Calculated properties

At the r2SCAN level, YAu₈Al₄ (I4/mmm) shows a theoretical band gap of 0.00 eV.

In experiments on FePS (arsenopyrite type, P21/c), the band gap is 0.25 eV (ceramic, thermal gap, from resistivity above 500 K, resistivity vs temperature). According to HSE06, FePS (Pmn2₁) has a theoretical band gap of 0.00 eV.

At the HSE06 level, garnet-type Ca₃Zn₃Te₂O₁₂ shows a theoretical band gap of 4.23 eV.

According to HSE06, mullite-type PrMn₂O₅ (remark: 4f levels left out) has a theoretical band gap of 3.12 eV.

At the r²SCAN+rVV10 level, HgNpO₂(TeO₃)₂ (C2/m) shows a theoretical band gap of 1.50 eV.

Experimentally, Ca3AlSb3 (Pnma) has a band gap of 0.65 eV. At the HSE06 level, Ca₃AlSb₃ (Cmce) shows a theoretical band gap of 0.94 eV.

At the HSE06 level, cadmium hydrazinium sulfate (P1̄) shows a theoretical band gap of 6.40 eV.

According to HSE06, Cu₃TiBr₂F₆ (C2/m) has a theoretical band gap of 0.40 eV.

According to r²SCAN+rVV10, Ba2FeSe3 (Pnma) has a theoretical band gap of 0.71 eV.

At the HSE06 level, Sr3Lu2O5Br2 (I4/mmm) shows a theoretical band gap of 4.85 eV.

According to HSE06, Cs₃DyEr₂Te₆ (C2/m) (remark: 4f levels left out) has a theoretical band gap of 1.89 eV.

According to r2SCAN, CaAu₁₁Al (C2/m) has a theoretical band gap of 0.00 eV.